4H-ZnS: theory against experiment

Lattice constant a: calculated: DFT-LDA 3.748 Å; GGA-PBE 3.848 Å; r²SCAN 3.808 Å; HSE 3.835 Å; GGA-PBEsol 3.787 Å | expt.: 3.81 Å (4H); 3.82 Å (4H); 3.814 Å (4H); 3.823 Å (4H)